DFT results

Ti6IrSn (Amm2) / r2SCAN / 5p orbital population per Sn atom (occupied states): 3.3 / mean energy of the filled tin 5p states measured from the Fermi level: -3.16 eV
LaAgGa3 (I4mm) / r2SCAN / enthalpy of formation: -0.54 eV atom⁻¹
BiCm3Sn4O14 (#166) / r2SCAN / effective DOS N_v (T = 300 K): 1.2e+20 cm^-3 / splitting between the top valence band and the next same-spin band: 0.00 eV / energy separation between the spin-up and spin-down valence-band maxima: 0.14 eV
Rh8 Ru1 (#139) / r2SCAN / reflectivity (450 nm): 78 % / reflectivity (550 nm): 82 % / reflectivity (633 nm): 83 % / reflectivity (650 nm): 83 %
Cr3 Ga1 Se8 Ti1 (#160) / r2SCAN / in-plane (ab) electron effective mass: 0.35 m₀ / electron effective mass along the c axis: 6.9 m₀
Al1 Ca2 Ir2 Zn3 (#8), Ir-193 Mossbauer data / r2SCAN / average isomer shift relative to Ir metal: 1.15 mm/s
Cu1 Ga1 Te4 Zn2 (#121) / r2SCAN+rVV10 / B/G ratio: 2.06 / longitudinal speed of sound: 3.93 km/s / shear wave velocity: 2.13 km/s / v_m: 2.38 km/s / Debye characteristic temperature: 235 K / minimum lattice thermal conductivity κ_min: 0.50 W m-1 K-1
Mn1 Pd2 Ti1 (#139) / r2SCAN / reflectivity (450 nm): 52 % / reflectivity (550 nm): 53 % / reflectivity (633 nm): 51 % / reflectivity (650 nm): 51 %